DFT results

## ordered GaSb0.5P0.5 in I-42d, #122, (110) slab
r²SCAN+rVV10 results
ionization energy: 5.11 eV

## strontium aluminum phosphide (Sr3Al2P4) in C2/c, #15, (101) slab
r²SCAN+rVV10 results
ionization energy: 3.90 eV

## Ca6Sn2NF in Fm-3m, #225, (111) slab
r2SCAN meta-GGA results
ionization energy: 3.38 eV

## SrZnOSe in P6_3mc, #186, (10-10) slab
r2SCAN meta-GGA results
ionization energy: 5.08 eV